Computed values

Crystal, Symmetry, System, Theory, Remark, Energy of substitution [eV]
trigonal TaSiC2, P3m1, "substitutional arsenic impurity at the carbon site (AsC) (site 3 of 6), 1 out of 18", DFT-PBEsol, -, 1.25
BaAu5, P6/mmm, "La substituting for Ba, 1 in 6", DFT-r2SCAN, -, 0.08
triclinic silica, P1, "substitutional gallium impurity at the silicon site (GaSi) (site 2 of 4), 1 out of 8", DFT-PBE, doubtful: it includes the strain energy of another functional's geometry, 5.15
monoclinic ordered PtGe0.25Si0.75, Pm, "substitutional aluminum impurity at the silicon site (AlSi) (site 2 of 3), 1 out of 12", PET-OMAD-S (machine-learned potential), -, -0.67
cubic trichromium silicide, Pm-3n, "substitutional vanadium impurity at the chromium site, 1 out of 24", DFT-PBE, doubtful: it includes the strain energy of another functional's geometry, -0.35
2H-MoS2, P63/mmc, "Br substituting for S, under +0.75% of biaxial strain in the (0001) plane, 1 in 16", PBE+D3(BJ), -, 1.52
fluorite-type CoSi2, Fm-3m, "As substituting for Si, 1 in 16", DFT (LDA), -, 0.81
rhombohedral manganese sulfide, R-3m, "substitutional selenium impurity at the sulfur site (SeS), 1 out of 14", DFT-PBE, doubtful: it includes the strain energy of another functional's geometry, 0.45
trigonal WMoSSe3, P3m1, "substitutional vanadium impurity at the molybdenum site, 1 out of 4", PBE+D3(BJ), -, -0.02
cubic ScLiSn, F-43m, "substitutional lead impurity at the lithium site (PbLi), 1 out of 8", DFT-PBEsol, doubtful: it includes the strain energy of another functional's geometry, 1.20
CeP, Fm-3m, "O substituting for P, 1 in 16", MACE-MPA-0 (machine-learned potential), -, -2.30
Hf3TiN4, Pmmm, "Zr substituting for Hf (site 1 of 2), 1 in 12", MACE-MPA-0 (machine-learned potential), -, 0.23
Ge4S2SeTe, Pm, "Bi substituting for Te, 1 in 4", optB86b-vdW, doubtful: it includes the strain energy of another functional's geometry, 1.06
trigonal TiPtS2Se2, P-3m1, "substitutional antimony impurity at the platinum site (SbPt), 1 out of 4", rev-vdW-DF2, -, 0.79
monoclinic ordered Sn0.2Si0.3Ge0.5, Cm, "substitutional antimony impurity at the germanium site (SbGe) (site 2 of 5), 1 out of 15", DFT-r2SCAN, doubtful, 0.63
TaNbAl6, C2/m, "Zn substituting for Al (next to 8 Al, 2 Nb and 2 Ta), 1 in 18", DFT (LDA), doubtful: it includes the strain energy of another functional's geometry, 0.32
hexagonal tungsten sulfoselenide, P-6m2, "substitutional molybdenum impurity at the tungsten site (MoW) (next to 6 Se), 1 out of 12", PBE+D3(BJ), -, -0.38
trigonal NbW2MoS8, P3m1, "substitutional bismuth impurity at the tungsten site (BiW) (site 1 of 2), 1 out of 6", PET-MAD-S 1.6 (machine-learned potential), doubtful: it includes the strain energy of another functional's geometry, 5.08
Au2P3, C2/m, "Ag substituting for Au (2-fold site), 1 in 12", PBE+D3, doubtful: it includes the strain energy of another functional's geometry, 0.28
trigonal TiCoSi, P31m, "substitutional arsenic impurity at the silicon site (AsSi) (next to 3 Co and 6 Ti), 1 out of 9", DFT (LDA), doubtful: it includes the strain energy of another functional's geometry, 0.02
trigonal HfSnS4, P3m1, "substitutional chlorine impurity at the sulfur site (ClS) (site 3 of 4), 1 out of 16", DFT (LDA), doubtful: it includes the strain energy of another functional's geometry, -0.37
6R-tantalum disulfide, R3m, "substitutional bromine impurity at the sulfur site (BrS) (site 4 of 4), 1 out of 16", rVV10, -, -0.12
tetragonal ordered Hf0.2Zr0.8O2, I4/m, "substitutional vanadium impurity at the hafnium site, 1 out of 4", DFT-r2SCAN, doubtful: it includes the strain energy of another functional's geometry, 5.01
tetragonal palladium silicide, I4/mmm, "substitutional cadmium impurity at the palladium site (CdPd), 1-in-16 doping, with +1.5% equibiaxial strain parallel to (001)", DFT-PBEsol, -, 2.07
orthorhombic Mg2Ga3AlO8, Imm2, "substitutional silicon impurity at the gallium site (SiGa) (6-fold site), 1 out of 6", PET-OMat-S (machine-learned potential), -, 0.05
monoclinic SnSi5C6, Pm, "substitutional gallium impurity at the silicon site (GaSi) (site 1 of 5), 1 out of 10", DFT-PBE, doubtful: it includes the strain energy of another functional's geometry, 2.33
CsBrF4, C2/m, "Se substituting for Br (site 2 of 2), 1 in 4", PET-OMat-S (machine-learned potential), -, -1.53
trigonal InGa3Te2Se2, P3m1, "substitutional germanium impurity at the gallium site (GeGa) (next to 1 Ga and 3 Se), 1 out of 12", revPBE+D3(BJ), doubtful: it includes the strain energy of another functional's geometry, 1.26
hexagonal Zr2AlN, P63/mmc, "substitutional oxygen impurity at the nitrogen site (ON), 1 out of 8", DFT (LDA), doubtful: it includes the strain energy of another functional's geometry, -0.98
2H-silicon carbide, P63mc, "substitutional indium impurity at the silicon site (InSi), 1-in-18 doping, with -0.75% equibiaxial strain parallel to (0001)", RPBE, doubtful: it includes the strain energy of another functional's geometry, 4.76
orthorhombic WGeSi, Amm2, "substitutional indium impurity at the germanium site (InGe) (next to 5 Ge and 5 W), 1 out of 8", PET-MAD-S 1.6 (machine-learned potential), -, 1.13
ScInGa2O6, P-3m1, "Pb substituting for Ga, 1 in 6", DFT-PBE, doubtful: it includes the strain energy of another functional's geometry, 3.47